Calculated properties

compound & symmetry & case & functional & remark & result \\
\hline
F on O's site in amorphous InGaZnO4 of low density (4.75 g/cm³) & - & at an O site originally bonded to Ga at 1.83 Å, Ga at 1.85 Å, Zn at 1.90 Å & HISS & a learned potential made the glass; not checked against measurements; one site in one model & Fermi level, counted upwards from the conduction band minimum, at which the ion takes two electrons and parts into a neutral O vacancy and a distant ion (charge +1) 0.23 eV \\
amorphous In-Ga oxide (In:Ga = 1:5) & - & O atom (bonded to 1 In and 2 Ga at 1.80 to 2.08 Å), defect-free, quenched sample 5 & r²SCAN & such values missed their lab check; a learned potential made the glass & ¹⁷O quadrupolar coupling constant C_Q 5.36 MHz; η$_Q$ 0.07 \\
HfCpCl3 adsorbed on Si-terminated HfSi(210) (axes b < c < a) & - & - & RPBE//rev-vdW-DF2 & the same calculation in rev-vdW-DF2 missed its lab check & adsorption energy, with more negative values meaning stronger binding -0.47 eV; formation energy relative to Hf(s), CH$_4$(g), HCl(g) and H$_2$(g) 0.79 eV \\
O_i in a-In-Ga-Zn-O (In:Ga:Zn = 1:2:1) & - & at a site where it rests at charge 0 as a peroxide ion, with O bonded to In at 2.11 Å, In at 2.21 Å, and O bonded to Zn at 2.03 Å, Zn at 2.21 Å, In at 2.25 Å & r²SCAN & a learned potential made the glass; not checked against measurements, and a related check on crystals missed; a single hole may be bound too weakly; one site in one model & charge-state transition level (0/-) under the CBM 0.33 eV; charge-state transition level (-/2-) under the CBM 1.00 eV; charge-state transition level (0/-) referenced to the VBM 1.30 eV; charge-state transition level (-/2-) referenced to the VBM 0.62 eV \\
amorphous SiO2 with one OH group to six Si (modelled as Si36O75H6) & - & one NO molecule, at one cell's lowest site, centred 3.09 Å from the nearest atom of the undisturbed glass, closest contact N to H 2.79 Å & PBE0-D3(BJ) on r2SCAN+rVV10 geometries & not checked against measurements; the glass is a bond-switching model; the search can miss sites where the gas takes an electron or reacts & solution energy (relative to the free gas, negative if bound) -0.26 eV \\
the aqueous cleavage of the Zn-O bond of Zn(OH)(H2O)2-OZn(OH)(H2O)2 (a cluster model of an oxide of In, Ga, Zn or Sn, such as IGZO or ITO) by H2PO4⁻ & - & 3 further explicit waters, etchant at 1 mol/L, a path on which the metal first binds the new group & PBE0-D3(BJ)/SMD//B3LYP-D4 & this method missed its lab check; in ωB97M-V/SMD it lies below a neighboring minimum, so is no barrier from that side; includes the metal's uptake of water; the metal may hold too few waters; forms with a further bridge, which can be much lower, were left out & relative Gibbs energy of TS2 (hydrogen transfer, 25 °C, separated reactants as zero) -34.8 kJ mol⁻¹ \\
orthorhombic dinickel silicide & Pnma, #62 & chromium diffusing by the vacancy mechanism, Ni sublattice, paired with V_Ni, lattice parameters b < a < c & optB86b-vdW on r2SCAN geometries & not checked against measurements & vacancy–solute binding energy, positive for attraction 0.10 eV \\
beta-gallium sesquioxide & C2/m, #12 & hydrogen-lithium pair ($\mathrm{H_{i}}$–$\mathrm{Li_{Ga}}$), 4-fold O-coordinated Ga site, mean distance 1.84 Å, total magnetic moment 1 μB for q = 0 and 0 μB for q = -1 & HSE & - & total mass-weighted distortion ΔQ (0/-1) 2.32 amu^½ Å; maximum ionic displacement between the 0 and -1 charge states 0.23 Å \\